With DFT (LDA), we obtain for tetragonal Ni5Pt2Fe (space group P4/mmm) a density of states within about 0.4 eV of the Fermi level of 1.338 states/eV per atom, a spin polarisation near the Fermi level of -34.23 % and a largest spin moment on one atom of 2.743 μB.
With DFT (PBE), we obtain for a neutral As-on-Mn antisite in SrMn2As2 (space group P-3m1) (under -1.6% of biaxial strain in the (0001) plane (on the ordered crystal's own axes), 30-atom cell, from the pure elements) a formation energy of 1.30 eV.
With DFT (LDA), we obtain for an atomically thin sheet of trigonal ZrPI (space group P3m1) (2 layers) a hole mass (harmonic mean over directions) of 0.337 m_e.
Calculations on an atomically thin sheet of rhombohedral CrVCl6 (space group R3) (1 layer) with MACE-MPA-0 (machine-learned potential) (remark: doubtful: it includes the strain energy of another functional's geometry) yield a formation energy of -1.30 eV/atom.
Experiment gives bulk Ni3Si (Pm-3m) a band gap of 0 eV (metallic, no gap). With DFT (PBE), we obtain for the (111) surface of cubic trinickel silicide (space group Pm-3m) (8.1 Å film) a theoretical band gap of 0.00 eV.
Calculations on the (11-20) surface of hexagonal ordered Si0.5Sn0.5 (space group P6_3mc) (8.5 Å film, hydrogen-capped) with DFT (LDA) yield an ionization energy of 4.89 eV.
With PBE+D3(BJ), we obtain for a sheet of rhombohedral Sb2Te3 (space group R-3m) (2 layers) an electron affinity of 4.25 eV.
With DFT (PBEsol), we obtain for Cu substituting for Fe in LiFeP (space group P4/nmm) (1 in 8) a substitution energy of 0.83 eV.
Calculations on lead at the gallium position (site 3 of 3) in rhombohedral Al4Ga3P7 (space group R3m) (1 in 9) with DFT (PBE) yield a theoretical widest gap near the Fermi level of 1.023 eV and a theoretical gap between filled and empty levels of 0.000 eV.
Calculations on the (11-20) surface of trigonal CuScS2 (space group P3m1) (5.6 Å film) with HSEsol yield an electron affinity of 3.69 eV.
When SnO2 (P42/mnm) is measured, the electron affinity is 4.45 eV. Calculations on the (100) surface of alpha-PbO2-type tin dioxide (4.7 Å film) with DFT (PBEsol) yield an electron affinity of 6.52 eV.
Calculations on a neutral As-on-Ga antisite (site 1 of 3) in Ga5AlAs6 (space group R3) (24-atom cell) with DFT (PBEsol) yield a mean outward shift of the defect site's first shell of neighbours of 0.118 Å and a largest shift of a host atom of 0.125 Å.
Calculations on zirconium at the titanium position in trigonal TiHf2CN2 (space group P-3m1) (1 in 4) with DFT (PBE) yield a substitution energy of -0.17 eV.
Calculations on an atomically thin sheet of rhombohedral BiSbSeTe2 (space group R3m) (1 layer) with PBE+D3(BJ) yield a formation energy of -0.16 eV/atom.
With DFT (r2SCAN), we obtain for the (100) surface of orthorhombic zirconium disulfide (space group Pca2_1) (6.4 Å film) an electron affinity of 3.07 eV.
Calculations on the (010) surface of orthorhombic MoHfP2 (space group Imm2) (8.6 Å film) with DFT (PBEsol) yield a surface energy of 2.57 J/m2.
Calculations on TaNb2VO8 (space group P-1) with CHGNet 0.3.0 (machine-learned potential) yield a bulk modulus of 154 GPa.
With DFT (PBEsol), we obtain for the (100) surface of orthorhombic Bi2TiZr2Mg (space group Immm) (8.3 Å film) a theoretical band gap of 0.00 eV.
As measured, the (10-10) surface of Ru (P63/mmc) has a work function of 4.6 eV (single crystal, (10-10) face, recommended from several methods). Calculations on the (10-10) surface of ruthenium (7.0 Å film) with DFT (r2SCAN) yield a work function of 4.77 eV.
In the lab, MnTiO3 (R-3) shows a = 5.137 Å (ilmenite, 298 K). Calculations on manganese titanate-I with DFT (PBEsol) yield a lattice constant a of 5.077 Å and a lattice constant c of 14.09 Å.
With DFT (PBEsol), we obtain for cubic NiRhMo6 (space group Pm-3) a density of states within about 0.4 eV of the Fermi level of 1.154 states/eV per atom.
Calculations on monoclinic Ge2BiSbTe5 (space group Cm) with hybrid DFT (HSE06) (remark: doubtful: the k-points may have missed a band edge, or a crossing of bands) yield a theoretical band gap of 0.44 eV.
Experiment gives SrF2 (Fm-3m) an ionisation energy of 10.96 eV (printed as work function, Fermi energy plus half the gap). With LAK, we obtain for the (311) surface of cubic SrF2 (space group Fm-3m) (13.9 Å film) (remark: doubtful: the cell's symmetry or starting geometry may have kept it from a lower structure) an ionization energy of 7.20 eV.
With DFT (PBEsol), we obtain for a neutral S vacancy in a sheet of TaS2 (under +4% of biaxial strain in its plane, 36-atom cell) (remark: doubtful: the moment doesn't fit the electron count, so bands are partly filled on this k-mesh) a theoretical gap between filled and empty levels of 0.000 eV.